Formula, Symmetry, Theory, Result
rhombohedral RhV2C, "R3m, #160", MACE-MPA-0 (machine-learned potential), elastic stiffness constant C44 60.01 GPa; isotropic Poisson ratio (VRH) 0.326; longitudinal acoustic velocity (polycrystalline average) 6.394 km/s; polycrystalline shear wave velocity 3.250 km/s; Debye temperature derived from elastic moduli 475.4 K
hexagonal PtY2As2, "P6_3mc, #186", PET-OMAD-S (machine-learned potential), formation energy -1.36 eV per atom